Crystal  Case  Method  Remark  Result
regular Si-Si bond with added OH near the interface of Si4O5N2 on Si(001)  in the silicon, 1.0 Å away from interface 1  HSE06  one site in one model; a lower structure may be missing; the defect moves or rebonds away from this site; this method missed its lab check  thermodynamic charge-state transition energy (+1/-1) from the top of the silicon valence band 0.96 eV
P on Si's site near the interface of SiO2 on Si(001)  2.7 Å into the Si from interface 1  HISS  one site in one model; one charge is only metastable; includes a wider rearrangement of the stack; the same calculation in HSE06 missed its lab check  thermodynamic charge-state transition energy (0/-1) from the top of the silicon valence band 1.55 eV
an O vacancy near the interface of HfO2 on Si(001)  2.7 Å into the amorphous HfO2 from interface 1, the upper (001) face of Si against HfO2  HSE06  one site in one model; one charge is only metastable; this method missed its lab check  thermodynamic charge-state transition energy (+1/0) from the top of the silicon valence band 1.29 eV
a Si dangling bond (backed by three Si) with added O near the interface of HfSiO4 on Si(001)  0.6 Å into the Si from interface 2, the lower (001) face of Si against HfSiO4  HSE06  one site in one model; a metastable level; a lower structure may be missing; the passivant also bonds to other atoms; the defect moves or rebonds away from this site; its rebonding leaves an atom further out short of a bond; this method missed its lab check  thermodynamic charge-state transition energy (+1/0) from the top of the silicon valence band 0.34 eV
interstitial H near the interface of Si3N4 on Si(111)  0.8 Å into the amorphous Si3N4 from interface 2, bonded to 1 N at charge +1, bonded to 1 Si at charge -1  HISS  one site in one model; the H stays a proton, with its electrons on the stack's own atoms; the same calculation in HSE06 missed its lab check  thermodynamic charge-state transition energy (+1/0) from the top of the silicon valence band 0.62 eV; thermodynamic charge-state transition energy (0/-1) from the top of the silicon valence band 1.19 eV